First-principles data

When a neutral bismuth interstitial in PtPd3Bi8 in #148 (24-atom supercell) is calculated with DFT-r2SCAN (remark: doubtful: the cells may differ in a second way, such as a distortion that only some of them made, so their differences needn't come from the stated change), the mean density of states in a window of roughly ±0.4 eV centred on EF is 0.457 states/eV per atom.
When a neutral Pd-on-Zn antisite in VPd2Zn in P4/mmm (32-atom cell) is calculated with DFT-r2SCAN, the mean density of states in a window of roughly ±0.4 eV centred on EF is 0.668 states/eV per atom.
We ran mBEEF on Sn substituting for Sb in K2CaCdSb2 in P-4m2 (1 in 8) and found that its net μ_spin per cell is 1 μB and its maximum site-projected spin moment is 0.317 μB.
We ran rev-vdW-DF2 on a slab model of the (001) surface of Pd2Au5Ag2 (roughly 8 angstroms thick, using the ordered phase's crystallographic axes, outermost gold atoms replaced by copper) (remark: doubtful) and found that its mean density of states in a window of roughly ±0.2 eV centred on EF is 0.285 states/eV per atom.